Calculated properties

Task: estimate the r2SCAN result for Hf2Au2In (P42/mnm).
Answer: mean Bader charge (Hf) 1.69 e, mean Bader charge (Au) -1.65 e and mean Bader charge (In) -0.09 e

Task: estimate the r2SCAN result for HfZrMnCo (F-43m).
Answer: interband ε2 (0.5 eV) 46, interband ε2 (0.75 eV) 40, interband ε2 (1 eV) 41, interband ε2 (1.25 eV) 38, interband ε2 (1.5 eV) 30 and interband ε2 (2 eV) 20

Task: estimate the r2SCAN+rVV10 shifted to the HSE06 gap result for C10H20N2O6 (P21/c).
Answer: refractive index at long wavelengths 1.55, electronic permittivity 2.39, refractive index at 589 nm 1.56, birefringence at long wavelengths 0.072, birefringence at 589 nm 0.078 and Abbe number 65

Task: estimate the r2SCAN result for Al4Si6Y3 (P-3m1).
Answer: mean interband ε2 from 800 to 2500 nm 22